Calculated properties

DFT (PBEsol) gives CdGeMgO6Sn [R3, rhombohedral] a volume of 11.0 A^3/atom. DFT (PBE) predicts that As2Fe2K [I4/mmm, tetragonal] has a volume of 19.9 A^3/atom.